Simulation summary

* clean (0001)-oriented ruthenium surface, one impact of a neutral 50 eV Ar atom, 0 K slab, normal-incidence trajectory whose line lies 1.49 Å and 1.54 Å from two Ru atoms at the top: r2SCAN molecular dynamics (remark: one trajectory, not a mean) reflected Ar kinetic energy 4.80 eV, retained energy fraction of reflected Ar 9.6 %, θ_out of reflected Ar w.r.t. the surface normal 4 degrees, angle between the incident and final velocities of the scattered Ar 176 degrees
* oxygen-doped 2H-MoTe₂ (P63/mmc) at a doping level of 2.6×10²⁰ atoms/cm³ (1% Te-site substitution), non-SOC calculation, bulk layered phase, ordered array of charge-neutral dopants, undoped lattice constants from r2SCAN+rVV10: TASK on r2SCAN+rVV10 geometries (remark: not checked against measurements) Ω_cell × rms electron–dopant matrix element Mkk′ for k and k′ 0.71 Å⁻¹ apart at 0.00 eV from the band edge 39 eV Å³
* Ni in Fm-3m, free-standing 1.4 nm thick (111) film, 7 atomic layers: RPBE on rescaled PBEsol geometries electronic density of states at the Fermi energy, N(EF) 1.81 states/(eV atom)
* intermediate formed when TaF₅ undergoes gas-phase ligand exchange with Ga(CH₃)₃ to yield Ta(CH₃)F₄ and Ga(CH₃)₂F, S = 0, new bonds formed and old bonds not yet broken: PBE0-D3(BJ)//ωB97X-D3(BJ) (remark: not checked against measurements) enthalpy minus the summed enthalpies of the isolated reactants, all at 298 K -55.0 kJ/mol
* one extra Ni atom in carbon-doped silicon oxide (SiCOH) with a 1:3 methyl-to-Si ratio, total cell charge +1, mean over cells of the lowest-energy site: r2SCAN (remark: this method missed its lab check; the glass is a bond-switching model) dNN of Ni 2.03 Å
* RbNbO₃ (perovskite), stress-free, space group Amm2, pseudocubic axes a ≤ b ≤ c: r2SCAN+rVV10 (remark: not checked against measurements; the perovskite cell is probably only metastable; one mode may be slightly unstable) average polar displacement of Nb along a 0.000 Å, polar displacement parallel to b averaged over niobium sites 0.172 Å, mean polar displacement Δ_Nb along c 0.172 Å
* reaction in which HF cleaves the B–O bond of the borosilicate glass model fragment B(OH)₂-OSi(OH)₃ in an aqueous medium, explicit solvation by 2 further H2O, 1 mol dm⁻³ etchant, by an associative mechanism: r2SCAN-D4/SMD//B3LYP-D4 (remark: this method missed its lab check; the change with temperature is unreliable) base-10 logarithm of the per-bond Eyring rate in s⁻¹ at 80 °C and an etchant concentration of 1 mol L⁻¹ 4.3
* Cd-substituted GaP (F-43m, Ga-site dopant fraction 6.25%, dopant concentration 1.5×10²¹ cm⁻³), without spin-orbit coupling, periodic arrangement of neutral dopant atoms, undoped bulk r2SCAN cell dimensions: LAK on r2SCAN geometries (remark: not checked against measurements) VBM shift upon doping, with host-core alignment 0.208 eV, Bloch spectral weight of the VB edge 89 %, cadmium character of the valence band edge 5.2 %, change in CBM energy due to doping, with the host atom cores as reference 0.133 eV, CBM spectral weight 96 %, fraction of the conduction band edge state on cadmium 2.4 %